Calculated properties

When polar orthorhombic (Pca21) HfO2 with Gd on 3.12% of the cation sites, Sc on 3.12% of the cation sites and compensating vacancies on 1.56% of the O sites (stress-free, one quasi-random Hf30GdScO63 cell, uniform polarization reversal through the tetragonal structure) is calculated with r2SCAN (remark: the same calculation in r2SCAN+rVV10 missed its lab check; real films switch at far lower fields), the intrinsic coercive field for forward switching, from the steepest slope of the energy path is 16.0 MV/cm and the intrinsic coercive field from the maximum slope of the switching path, backward is 14.2 MV/cm. When Hf0.5Zr0.5O2:Gd (Pca2₁, 6.25% cation-site substitution, 1.56% of O sites vacant for charge balance) ((111)-oriented film at -2% epitaxial strain, biaxial, one Hf15Zr15Gd2O63 special quasirandom structure, uniform switching through the t-phase) is calculated with LDA (remark: the same calculation in r2SCAN+rVV10 missed its lab check; real films switch at far lower fields), the intrinsic coercive field for forward switching, from the steepest slope of the energy path is 7.8 MV/cm and the intrinsic coercive field from the maximum slope of the switching path, backward is 6.2 MV/cm. We ran LDA on polar orthorhombic (Pca21) Hf0.5Zr0.5O2 with Gd on 6.25% of the cation sites, Ti on 3.12% of the cation sites and compensating vacancies on 1.56% of the O sites (stress-free, one quasi-random Zr15Hf14Gd2TiO63 cell, uniform polarization reversal with the polar and spacer layers swapping roles) (remark: the same calculation in r2SCAN+rVV10 missed its lab check; real films switch at far lower fields) and found that its intrinsic coercive field for forward switching, from the steepest slope of the energy path is 7.5 MV/cm and its intrinsic coercive field from the maximum slope of the switching path, backward is 6.9 MV/cm. We ran PBEsol on magnesium- and tantalum-codoped wurtzite AlN, with 16.7% and 8.33% of cation sites occupied, respectively ((0001) thin film, in-plane biaxial strain -1%, one Al36Mg8Ta4N48 quasirandom supercell, homogeneous ferroelectric switching along the path through the planar h-BN-like configuration) (remark: the same calculation in r2SCAN+rVV10 missed its lab check; real films switch at far lower fields) and found that its intrinsic coercive field for forward switching, from the steepest slope of the energy path is 31.9 MV/cm and its intrinsic coercive field from the maximum slope of the switching path, backward is 30.4 MV/cm. We ran LDA on Ga-substituted wurtzite Al0.75Sc0.25N (16.7% cation-site substitution) ((0001) thin film, in-plane biaxial strain -3%, one Al28Sc12Ga8N48 quasirandom supercell, homogeneous ferroelectric switching along the path through the planar h-BN-like configuration) (remark: the same calculation in r2SCAN+rVV10 missed its lab check; real films switch at far lower fields) and found that its intrinsic coercive field for forward switching, from the steepest slope of the energy path is 41.0 MV/cm and its intrinsic coercive field from the maximum slope of the switching path, backward is 41.5 MV/cm. We ran PBEsol on HfO2 (Pca2₁) doped with Ti at 18.8% of the cation sublattice (0 GPa, one Hf26Ti6O64 quasirandom supercell, spatially uniform +P to −P switching, tetragonal pathway) (remark: the same calculation in r2SCAN+rVV10 missed its lab check; the tetragonal structure is distorted; real films switch at far lower fields) and found that its intrinsic coercive field for forward switching, from the steepest slope of the energy path is 16.1 MV/cm and its intrinsic coercive field from the maximum slope of the switching path, backward is 11.4 MV/cm. We ran LDA on Y,F-codoped polar orthorhombic HfO2 (Pca2₁) with Y on 12.5% of cation sites and F on 6.25% of anion sites (no applied stress, one quasirandom Hf28Y4O60F4 supercell, single-domain homogeneous reversal, Pbcm-mediated, O crossing from one side of the cation planes to the other) (remark: the same calculation in r2SCAN+rVV10 missed its lab check; real films switch at far lower fields) and found that its intrinsic coercive field for forward switching, from the steepest slope of the energy path is 20.4 MV/cm and its intrinsic coercive field from the maximum slope of the switching path, backward is 19.4 MV/cm. When ZrO2:Sr (Pca2₁, 3.12% cation-site substitution, 1.56% of O sites vacant for charge balance) ((111)-oriented film at 0% epitaxial strain, biaxial, one Zr31SrO63 special quasirandom structure, uniform switching in which polar layers become spacers and vice versa) is calculated with r2SCAN+rVV10 (remark: this method missed its lab check; real films switch at far lower fields), the intrinsic coercive field for forward switching, from the steepest slope of the energy path is 9.0 MV/cm and the intrinsic coercive field from the maximum slope of the switching path, backward is 7.4 MV/cm.